Calculated properties

According to HSE06, rhombohedral RhCo2Al4 (No. 166) has a formation energy of -0.5 eV/atom.
At the PBEsol level, orthorhombic LaPd4Zn (No. 65) shows a formation energy of -0.7 eV/atom.
At the PET-MAD-S 1.6 (machine-learned potential) level, Al7P2As3Sb2 (R3m) shows a formation energy of -0.5 eV/atom.
At the PBEsol level, tetragonal CsCaCl3 (No. 127) shows a formation energy of -2.4 eV/atom.